Simulation summary

Crystal  Case  Theory  Remark  Result
O-deficient site (V_O) with 2 H added, close to the a-ZrO2/a-SiO2 interface  0.3 Å into the amorphous ZrO2 from interface 1  r²SCAN  one site in one model; a metastable level in HSE06; the glass itself may hold the carrier; the same calculation in HSE06 missed its lab check  (+2/+1) charge transition level above the VBM of amorphous ZrO2 3.60 eV; (0/-1) charge transition level above the VBM of amorphous ZrO2 3.82 eV; (-1/-2) charge transition level above the VBM of amorphous ZrO2 3.65 eV
an O vacancy near the interface of amorphous ZrO2 on amorphous Al2O3  0.1 Å into the amorphous Al2O3 from interface 1  TASK  one site in one model; a metastable level in HSE06; a nearby site is lower; a lower state of another sort isn't counted; the same calculation in HSE06 missed its lab check  (0/-1) charge transition level above the VBM of amorphous ZrO2 4.07 eV